Calculated properties

At the HSE06-D3(BJ)//r2SCAN+rVV10 with a CCSD(T) cluster correction level, the etch step (*N)2(*NH)Si(OH) + H2O(g) + H2O(g) → (*N)(*NH)Si(OH)2 + *NH + H2O(g) (H2O breaking the Si-N back bond (to *N), with a second H2O as the proton's relay) on β-Si3N4(0001) with 6.0 OH and 6.0 NH per nm² (1.50 nm² cell) (remark: not checked against measurements; a better way to the gas may need less; the surface is metastable, as it has a lower form) shows a desorption energy E_des of the volatile product of 0.39 eV.
According to rev-vdW-DF2//r2SCAN+rVV10, the etch step (*O)3SiF + HF(g) + H2O(g) → (*O)2SiF2 + *OH + H2O(g) (HF breaking the Si-O back bond, with H2O as the proton's relay; biaxially strained by +2%) on hydroxylated α-cristobalite SiO2(101) (4.9 OH/nm², single silanols) (A_cell = 1.70 nm²) (remark: not checked against measurements; a better way to the gas may need less) has a desorption energy E_des of the volatile product of 0.56 eV.